DFT results

We ran DFT (PBEsol) on a freestanding sheet of Nb2PtS6 and found that its D(E) averaged from about 0.4 eV below to about 0.4 eV above EF is 0.169 states/eV per atom. We ran PET-MAD-S 1.6 (machine-learned potential) on Ru2VMg(110) (space group P4/mmm) (slab thickness = 4.2 Å) and found that its surface energy σ is 2.31 J m⁻².